With r2SCAN+rVV10, we obtain for orthorhombic Cs₃VTe₃S (space group No. 62) (temperature: 300) a lattice thermal conductivity along c at 300 K by the Boltzmann equation in r2SCAN of 0.28 W/(m K). With DFT (r2SCAN), we obtain for the rhombohedral Ca₂Mg₂Cu₃Zn₁₂(101̄1) surface (space group No. 166) a surface energy of 1.1 J/m2. With r2SCANh, we obtain for orthorhombic BaThTe₃ (space group No. 62) a calculated band gap of 1.5 eV. Calculations on monoclinic GaAlSe₂Br₂ (space group No. 6) with DFT (r2SCAN) yield a net moment of 0.0 μB/atom. Calculations on CaAu (space group Cmcm) with DFT (r2SCAN) yield a volume of 25 Å³/atom. With Boltzmann equation in r2SCAN+rVV10, we obtain for monoclinic K₂Cd₂Te₃ (space group No. 15) (temperature: 300) a mean width of the phonons, as a share of their frequency, in r2SCAN with dispersion forces at 300 K of 10.4 %. With r2SCAN+rVV10, we obtain for hexagonal BiTaSe₂ (space group No. 187) a net moment of 0.0 μB/atom. With perturbation theory (r2SCAN), we obtain for tetragonal CdZnAs₄ (space group No. 76) (temperature: 900, bands: hse06, carriers: holes, doping: 19) an electronic permittivity, as AMSET was given it of 10.8. With r2SCAN+rVV10, we obtain for tetragonal KSn₂Br₅ (space group No. 140) a bulk modulus of 17 GPa. Calculations on rhombohedral Li₄CuGa₂ (space group No. 166) with DFT (r2SCAN) yield a bulk modulus of 46 GPa. With HSE06 with spin-orbit coupling, we obtain for α-Mg₃Bi₂ a band gap by HSE06 with spin-orbit coupling of 0.00 eV and an inversion energy by HSE06 (negative if inverted) of -0.17 eV. Calculations on tetragonal Li₆GeSbS₂ (space group No. 139) with vdW-DF3-opt2 yield a net moment of 0.0 μB/atom.